crystal, case, method, remark, result
(101) face of alpha-cristobalite SiO2 carrying 4.9 hydroxyls per square nanometre as single silanols, "surface O atom (bonded to Si, and to Si of the adsorbate; 0.3 Å below the adsorbate-free surface's top heavy atom) beside the adsorbed product of the step O-SiHMe(OEt)* + O3 → O-SiH(OEt)(OOOMe)* (earlier: SiHMe(OEt)2 binds at O-H and loses OEt as EtOH), surface coverage 0.61 nm⁻²", r2SCAN+rVV10, the product may have lower forms, bond length O-Si 1.61 Å; bond length O-Si (to the adsorbate) 1.61 Å
zinc-blende Si0.5Ge0.5, "P–O defect pair (P(Ge)–O(i)), ordered alloy, q = +1, point group Cs", RPBE at r2SCAN's lattice, -, "bond length O-Si (at the defect, 64-site cell, one k-point) 1.619 Å; mean distance from P to 4 Si neighbours (for the defect's P, 64-site cell, one k-point) 2.334 Å"